Calculated properties

gas-phase dissociative electron attachment e⁻ + Hf(NH2)2(NMe2) → Hf(NH2)(NMe2)⁻ + NH2 by B2GP-PLYP-D3(BJ)//ωB97X-D3(BJ) (remark: not checked against measurements) -> thermochemical threshold energy at 0 K 4.25 eV
gas-phase dissociative electron attachment e⁻ + EtCOMe → CH3CHC(O)CH3⁻ + H, parent molecule: 2-butanone by ωB97M-V//ωB97X-D3(BJ) (remark: not checked against measurements) -> thermochemical threshold energy at 0 K 2.35 eV
gas-phase dissociative electron attachment e⁻ + WCp2 → WCp⁻ + Cp by PBE0-D3(BJ)//ωB97X-D3(BJ) (remark: not checked against measurements; a ground state's spin is unsure) -> thermochemical threshold energy at 0 K 5.15 eV
the gas-phase ion-pair formation e⁻ + FeCpH → FeH⁺ + Cp⁻ + e⁻ by B2GP-PLYP-D3(BJ)//ωB97X-D3(BJ) (remark: not checked against measurements) -> thermochemical threshold energy at 0 K 9.34 eV
gas-phase dissociative electron attachment e⁻ + Mo(NCMe) → Mo⁻ + MeCN, NCMe: acetonitrile by PBE0-D3(BJ)//ωB97X-D3(BJ) (remark: not checked against measurements) -> thermochemical threshold energy at 0 K 0.38 eV
gas-phase dissociative electron attachment e⁻ + SiH3Ph → SiH3 + Ph⁻ by B2GP-PLYP-D3(BJ)//ωB97X-D3(BJ) (remark: not checked against measurements) -> thermochemical threshold energy at 0 K 3.11 eV
the gas-phase dissociative ionization e⁻ + MoCl5(OMe2) → MoCl4(OMe2)⁺ + Cl + 2 e⁻ by r2SCAN-D4//ωB97X-D3(BJ) (remark: not checked against measurements) -> thermochemical threshold energy at 0 K 9.98 eV
the gas-phase dissociative electron attachment e⁻ + IrO2(OH) → IrO(OH)⁻ + O by B2GP-PLYP-D3(BJ)//ωB97X-D3(BJ) (remark: not checked against measurements) -> thermochemical threshold energy at 0 K 2.95 eV
gas-phase dissociative electron attachment e⁻ + AlHMe2 → AlHMe + CH3⁻ by B2GP-PLYP-D3(BJ)//ωB97X-D3(BJ) (remark: not checked against measurements) -> thermochemical threshold energy at 0 K 3.50 eV
dissociation of an isolated V(O)H$_{2}$ molecule into V(O)H and H⁻ upon capture of a free electron by r2SCAN-D4//ωB97X-D3(BJ) (remark: not checked against measurements) -> thermochemical threshold energy at 0 K 1.90 eV
gas-phase dissociative ionization e⁻ + pyrrolidine → C4H8N (SMILES [CH]1CCCN1) + H⁺ + 2 e⁻ by ωB97M-V//ωB97X-D3(BJ) -> thermochemical threshold energy at 0 K 17.23 eV
gas-phase dissociative electron attachment e⁻ + La(tBu)Cl2 → LaCl2 + tBu⁻ by B2GP-PLYP-D3(BJ)//ωB97X-D3(BJ) (remark: not checked against measurements) -> thermochemical threshold energy at 0 K 2.66 eV
gas-phase dissociative electron attachment e⁻ + HfCp2(OMe)2 → HfCp2(OMe) + OCH3⁻ by r2SCAN-D4//ωB97X-D3(BJ) (remark: not checked against measurements) -> thermochemical threshold energy at 0 K 2.72 eV
the gas-phase dissociative electron attachment e⁻ + GaCl(OH) → Ga(OH) + Cl⁻ by PBE0-D3(BJ)//ωB97X-D3(BJ) (remark: not checked against measurements) -> thermochemical threshold energy at 0 K -1.29 eV
gas-phase dissociative electron attachment e⁻ + NbCl4(NHMe) → NbCl3(NHMe)⁻ + Cl by PBE0-D3(BJ)//ωB97X-D3(BJ) (remark: not checked against measurements) -> thermochemical threshold energy at 0 K 1.37 eV
gas-phase ion-pair formation e⁻ + TaCl4(NEt2) → TaCl4⁻ + NEt2⁺ (rearranged) + e⁻ by PBE0-D3(BJ)//ωB97X-D3(BJ) (remark: not checked against measurements; a ground state's spin is unsure) -> thermochemical threshold energy at 0 K 6.60 eV
gas-phase ion-pair formation e⁻ + chd → C6H7⁺ (SMILES [CH]1C=CC=CC1) + H⁻ + e⁻, parent molecule: 1,3-cyclohexadiene by r2SCAN-D4//ωB97X-D3(BJ) (remark: not checked against measurements) -> thermochemical threshold energy at 0 K 8.98 eV
gas-phase ion-pair formation e⁻ + SiMe2(NEtMe) → SiMe2⁻ + NEtMe⁺ (rearranged) + e⁻ by B2GP-PLYP-D3(BJ)//ωB97X-D3(BJ) (remark: not checked against measurements) -> thermochemical threshold energy at 0 K 7.70 eV
the gas-phase dissociative ionization e⁻ + SnMe(NH2) → Sn(NH2)⁺ + CH3 + 2 e⁻ by ωB97M-V//ωB97X-D3(BJ) (remark: not checked against measurements) -> thermochemical threshold energy at 0 K 9.05 eV
gas-phase ion-pair formation e⁻ + WOCl4(PMe3) → WOCl3(PMe3)⁺ + Cl⁻ + e⁻ by PBE0-D3(BJ)//ωB97X-D3(BJ) (remark: not checked against measurements) -> thermochemical threshold energy at 0 K 5.98 eV
gas-phase dissociative electron attachment e⁻ + AlMe2(OEt) → AlMe2⁻ + OEt by B2GP-PLYP-D3(BJ)//ωB97X-D3(BJ) (remark: not checked against measurements; a structure keeps a stray imaginary mode) -> thermochemical threshold energy at 0 K 4.20 eV
dissociation of an isolated PH$_{2}$ molecule into PH and H⁻ upon capture of a free electron by B2GP-PLYP-D3(BJ)//ωB97X-D3(BJ) (remark: not checked against measurements) -> thermochemical threshold energy at 0 K 2.68 eV
gas-phase dissociative ionization e⁻ + LaCl3(NCMe) → LaCl2(NCMe)⁺ + Cl + 2 e⁻, NCMe: acetonitrile by ωB97M-V//ωB97X-D3(BJ) (remark: not checked against measurements) -> thermochemical threshold energy at 0 K 10.43 eV
gas-phase dissociative ionization e⁻ + IrCp(CO)(PH3) → IrCp(CO) + PH3⁺ + 2 e⁻ by PBE0-D3(BJ)//ωB97X-D3(BJ) (remark: not checked against measurements; a ground state's spin is unsure) -> thermochemical threshold energy at 0 K 12.27 eV